Simulation summary

Crystal & System & Functional & Remark & Result \\
\hline
amorphous ternary oxide containing indium and zinc in a mole ratio of 2 to 1 & O atom (bonded to 2 In and 2 Zn; 2.77 Å from the defect) at an O vacancy holding one H (charge +1; as H on metal; the missing O was bonded to 3 In and 1 Zn; nearest metals In at 2.1 Å, In at 2.2 Å, In at 2.5 Å, Zn at 2.7 Å and In at 3.6 Å) & r2SCAN & such values missed their lab check; a learned potential made the glass; includes a lasting rearrangement of the glass & ¹⁷O quadrupole coupling constant (C_Q) 2.39 MHz; η (EFG) 0.58 \\
amorphous ternary oxide containing gallium and zinc in a mole ratio of 5 to 1 & O atom (bonded to 3 Ga; 3.45 Å from the defect) at an O vacancy holding one H (charge -1; as H on metal; the missing O was bonded to 2 Ga and 1 Zn; nearest metals Ga at 1.4 Å, Ga at 1.8 Å, Zn at 2.8 Å, Ga at 3.2 Å and Ga at 3.3 Å) & HSE06 on r²SCAN geometries & such values missed their lab check; a learned potential made the glass; metals trap two of the electrons & ¹⁷O quadrupole coupling constant (C_Q) 5.40 MHz \\
amorphous ternary oxide containing indium and gallium in a mole ratio of 1 to 5 & O atom (bonded to 3 Ga; to 1 In and 2 Ga without the defect; 3.83 Å from the defect) at an O vacancy holding one H (charge -1; as H on metal; the missing O was bonded to 1 In and 2 Ga; nearest metals In at 1.8 Å, Ga at 2.0 Å, Ga at 2.2 Å, Ga at 3.3 Å and Ga at 3.5 Å) & HSE06 on r²SCAN geometries & such values missed their lab check; a learned potential made the glass; metals trap two of the electrons, and in HSE06 such forms are almost never as stable as charge +1 & ¹⁷O quadrupole coupling constant (C_Q) 5.67 MHz \\
amorphous ternary oxide containing gallium and zinc in a mole ratio of 1 to 5 & O atom (bonded to 4 Zn; 2.83 Å from the defect) at an O vacancy (charge +2; the missing O was bonded to 4 Zn; nearest metals Zn at 2.1 Å, Zn at 2.4 Å, Zn at 2.5 Å, Zn at 2.5 Å and Zn at 3.0 Å) & LAK on r²SCAN geometries & such values missed their lab check; a learned potential made the glass & ¹⁷O quadrupole coupling constant (C_Q) 1.58 MHz \\
a-InGaZnO (In:Ga:Zn = 3:2:1) & O atom (bonded to 2 In, 1 Ga and 1 Zn; to 1 In, 1 Ga and 1 Zn without the defect; 3.34 Å from the defect) at an O vacancy (charge +2; the missing O was bonded to 1 In and 2 Ga; nearest metals Ga at 1.7 Å, In at 2.3 Å, Ga at 2.9 Å, Ga at 3.0 Å and In at 3.5 Å) & HSE06 on r²SCAN geometries & such values missed their lab check; a learned potential made the glass & ¹⁷O quadrupole coupling constant (C_Q) 2.81 MHz \\
amorphous ternary oxide containing indium and zinc in a mole ratio of 1 to 3 & O atom (bonded to 3 In; to 3 In and 1 Zn without the defect; 1.98 Å from the defect) at interstitial H (charge -1; as a hydroxyl; nearest metals In at 2.4 Å, In at 2.5 Å, Zn at 2.6 Å, Zn at 2.8 Å and In at 3.0 Å) & r2SCAN & such values missed their lab check; a learned potential made the glass; it may ionize in a larger cell; metals trap two of the electrons, and in HSE06 such forms are almost never as stable as charge +1; the sign means little, as η is near 1 & ¹⁷O quadrupole coupling constant (C_Q) 3.89 MHz; η (EFG) 0.90 \\
amorphous In-Ga-Zn oxide (In:Ga:Zn = 1:3:6) & O atom (bonded to 1 Ga and 3 Zn; 3.19 Å from the defect) at an O vacancy holding one H (charge +1; as H on metal; the missing O was bonded to 1 In, 1 Ga and 2 Zn; nearest metals Zn at 1.9 Å, Zn at 2.0 Å, Ga at 2.4 Å, In at 2.4 Å and Zn at 2.9 Å) & r2SCAN & such values missed their lab check; a learned potential made the glass & ¹⁷O quadrupole coupling constant (C_Q) -3.07 MHz; η (EFG) 0.41 \\
In2O3 in the amorphous phase & O atom (bonded to 3 In; 2.83 Å from the defect) at an O vacancy holding one H (charge +1; as H on metal; the missing O was bonded to 4 In; nearest metals In at 2.1 Å, In at 2.1 Å, In at 2.4 Å, In at 2.5 Å and In at 3.5 Å) & LAK on r²SCAN geometries & such values missed their lab check; a learned potential made the glass & ¹⁷O quadrupole coupling constant (C_Q) 4.40 MHz \\